Calculated properties

## gaseous TeO2Br⁻, singlet, anion of: bromodioxotellurium
ωB97X-D3(BJ) results
Hirshfeld charge q(Te): 0.44 e
Hirshfeld charge on each O atom: -0.52 e
Hirshfeld charge q(Br): -0.40 e

## gaseous Te(CF3)⁺, triplet, cation of: (trifluoromethyl)tellurium
ωB97X-D3(BJ) results
Hirshfeld charge q(Te): 0.83 e
net Hirshfeld charge on the CF3 ligand: 0.17 e
integrated spin density on the Te atom (Hirshfeld partitioning): 1.95
Hirshfeld α − β electron population of the CF₃ ligand: 0.05